Computed values

PBEsol gives SiGeO4 (space group P1) (+1% biaxial strain in the (100) plane) (remark: without LO-TO splitting) a highest phonon wavenumber at q = 0 (without LO–TO splitting) of 1086 cm⁻¹.